DFT results

## Ag2O7Se2 (space group C2/m, #12)
r2SCAN results
nearest neighbours (Se–O): 1.63 Å
nearest neighbours (Ag–O): 2.38 Å

## Ag7V18O48 (space group P1)
r2SCAN+U results
nearest neighbours (V–O): 1.60 Å
nearest neighbours (Ag–O): 2.22 Å

## F3H8MnN2O4S (space group P2_1/c, #14)
r2SCAN+U+rVV10 results
nearest neighbours (N–H): 1.02 Å
nearest neighbours (S–O): 1.46 Å
nearest neighbours (Mn–F): 1.80 Å
nearest neighbours (H–F): 1.91 Å

## CuF6Ni2 (space group C2/m, #12)
r2SCAN+U results
nearest neighbours (Cu–F): 1.90 Å
nearest neighbours (Ni–F): 1.96 Å

## MnNi2PdPt (space group P2_1/m, #11)
r2SCAN results
nearest neighbours (Ni–Ni): 2.49 Å
nearest neighbours (Ni–Pt): 2.56 Å
nearest neighbours (Mn–Ni): 2.58 Å
nearest neighbours (Ni–Pd): 2.58 Å

## ordered Hg0.5Zn0.5S (space group Pmn2_1, #31)
r2SCAN results
nearest neighbours (Zn–S): 2.32 Å
nearest neighbours (Hg–S): 2.54 Å

## AuBi4Pt3Sr2 (space group P-4m2, #115)
r2SCAN+rVV10 results
nearest neighbours (Pt–Bi): 2.68 Å
nearest neighbours (Au–Bi): 2.82 Å
nearest neighbours (Sr–Pt): 3.54 Å

## Mo2Nb2W3 (space group C2/m, #12)
r2SCAN results
nearest neighbours (Mo–Mo): 2.72 Å
nearest neighbours (W–Mo): 2.75 Å
nearest neighbours (W–W): 2.75 Å
nearest neighbours (Nb–W): 2.77 Å

## Bi3Nb12Sb (space group Pmmm, #47)
r2SCAN results
nearest neighbours (Nb–Nb): 2.63 Å
nearest neighbours (Nb–Sb): 2.95 Å
nearest neighbours (Nb–Bi): 2.98 Å

## Te4Ti3 (space group P6_3/m, #176)
r2SCAN+rVV10 results
nearest neighbours (Ti–Te): 2.75 Å

## CrFe (space group P4/nmm)
r2SCAN results
nearest neighbours (Fe–Fe): 2.47 Å
nearest neighbours (Cr–Cr): 2.53 Å

## LiNa3Te6Th2 (space group C2/m, #12)
r2SCAN+rVV10 results
nearest neighbours (Th–Te): 3.12 Å
nearest neighbours (Li–Te): 3.14 Å
nearest neighbours (Na–Te): 3.21 Å

## Cu2Pd2Zn3 (space group C2/m, #12)
r2SCAN results
nearest neighbours (Cu–Zn): 2.52 Å
nearest neighbours (Pd–Zn): 2.57 Å

## MgScZnZr (space group P4mm, #99)
r2SCAN results
nearest neighbours (Sc–Zn): 2.85 Å
nearest neighbours (Zr–Zn): 2.91 Å
nearest neighbours (Mg–Zr): 3.11 Å

## La3Ag2Al9 (space group Immm)
r2SCAN results
nearest neighbours (Ag–Al): 2.63 Å
nearest neighbours (Al–Al): 2.70 Å
nearest neighbours (La–Al): 3.24 Å

## B3CsH8 (space group Cmcm, #63)
r2SCAN results
nearest neighbours (B–H): 1.20 Å
nearest neighbours (Cs–H): 2.98 Å